Calculated properties

Crystal	Case	Method	Remark	net areal density of Cu atoms added per cycle at 200 °C [atoms/nm²]
thermal ALD of Cu on Cu(111) from [Cu(Me-amd)]2, then SiH(CH3)3	doses: 10 Pa for 2 s then 100 Pa for 10 s, with 5 s purges, Me-amd: N,N'-dimethylacetamidinate	a mean-field microkinetic model on optB88-vdW//rev-vdW-DF2 (worse than guessing on published processes)	this model missed its lab check; the precursor already loosens a ligand as it lands; the model has no sink for the precursor's carbon, so any that stays limits growth; unlimited, CVD-like growth from an endless supply of gas, with solid C favoured	33